First-principles data

LDA gives Al4CdO7 (C2/c, monoclinic) a computed band gap of 3.39 eV.

r²SCAN gives B19 AuTi (+0.5% biaxial strain in the (001) plane) a net magnetic moment of 0.58 μB per atom.

PET-OMat-S (machine-learned potential) gives MnNb (Pm-3m, cubic) a longitudinal speed of sound in a polycrystal of 6.189 km/s, a transverse speed of sound in a polycrystal of 3.217 km/s and an elastic Debye temperature of 439.7 K.

SevenNet-l3i5 (machine-learned potential) predicts that Ca2CuS3 (Immm, orthorhombic) has a formation energy of -1.36 eV per atom.

LDA gives PtRu (P4/mmm, tetragonal) (+3.6% shear strain between [100] and [001]) a lowest optical phonon at the zone centre (negative if imaginary) of 154.8 cm⁻¹.

PBEsol predicts that AgGa2SbSe2 (I-4m2, tetragonal) has a volume of 25.9 Å³ per atom.

r²SCAN predicts that NbAu3 (P63/mmc) has a density of 16.12 g/cm³, a mean distance to the nearest neighbour of 2.850 Å, a lattice constant a of 5.951 Å, a lattice constant c of 4.593 Å and a mean distance from the Au site to its 12 nearest neighbours of 2.925 Å.

r²SCAN predicts that CoSn2 (I4/mcm, tetragonal) (+3% uniaxial strain along [110], other dimensions held) has a density of states within about 0.2 eV of the Fermi level of 0.460 states/eV per atom, an energy relative to the unstrained cell of 10.25 meV/atom and a uniaxial stress, positive in tension of 5.819 GPa.